{"formula": "fcc nickel", "case": "(111) slab, thickness t = 5.9 Å", "experiment": "Ni (Fm-3m): mean surface energy 1.94 J/m² (at melting point, in vacuum, zero creep)", "xc": "PBEsol", "remark": "doubtful: it includes the strain energy of another functional's geometry", "specific surface energy [J m-2]": 2.29}
{"formula": "WAl12", "sg": "Im-3", "xc": "r²SCAN", "N(E) within ~0.4 eV of EF [states/eV per atom]": 0.309}